Computed values

[r2SCAN] Zr4Al3Pb2C5 (space group R3m, no. 160): formation energy from the elements = -0.58 eV atom⁻¹
[r²SCAN+rVV10] NaAlSe2 (space group I4/mcm): calculated density = 3.82 g/cc, energy relative to the most stable decomposition products = 11 meV/atom, cohesive energy (E_coh) = 3.77 eV atom⁻¹
[r²SCAN+rVV10] NiTiF8 (space group Pnma, no. 62): calculated density = 3.76 g/cc, energy relative to the most stable decomposition products = 1 meV/atom, cohesive energy (E_coh) = 4.32 eV atom⁻¹
[r2SCAN] Na6VO4(O2)2 (space group P2_1/m, no. 11): volume = 14.0 A^3/atom